DFT results

trigonal Al9N2Y3 (P-3m1) | HSEsol | calculated band gap: 0.00 eV
monoclinic FeRu2 (P2_1/m) | PBEsol | calculated band gap: 0.00 eV
monoclinic Br2I4In2Zr (C2/m) | HSE06 | calculated band gap: 2.42 eV
rhombohedral Br2HfO (R3m), at 0.5 GPa | HSE03 | calculated band gap: 3.22 eV
monoclinic Mo2S3 (P2_1/m), +1% uniaxial strain along [010] | GFN1-xTB (tight binding) (remark: doubtful: it relaxed to a cell whose proportions differ from the given one's by over 8%) | calculated band gap: 0.00 eV
tetragonal CMoNNb (P4/mmm) | r2SCAN | calculated band gap: 0.00 eV
orthorhombic CdO2Pb (Pmm2), at 8 GPa | HISS | calculated band gap: 2.09 eV
orthorhombic F2OTh (Pmmn) | DD-r2SCANH | calculated band gap: 7.63 eV